Computed values

HSE06 on r2SCAN geometries gives an O atom (bonded to 2 In and 1 Ga; 3.02 Å from the defect) at an O vacancy (charge 0; the missing O was bonded to 2 In and 1 Zn; nearest metals Zn at 1.7 Å, In at 1.8 Å, In at 2.3 Å, Ga at 3.2 Å and Ga at 3.2 Å) in amorphous phase of InGaZnO₄ (270 K/ps quench) (remark: such values missed their lab check; a learned potential made the glass) a C_Q(¹⁷O) of 5.22 MHz.